[PBEsol] Cs₂Ni₃P₂I₂ [Fmm2, orthorhombic], (100)-plane biaxial strain: -0.5%: unit-cell edge length a = 6.325 Å, b = 14.86 Å, lattice constant c = 10.82 Å, D_calc = 4.948 g cm⁻³, average nearest-neighbor distance = 2.586 Å, smallest first-neighbour distance of cesium = 3.598 Å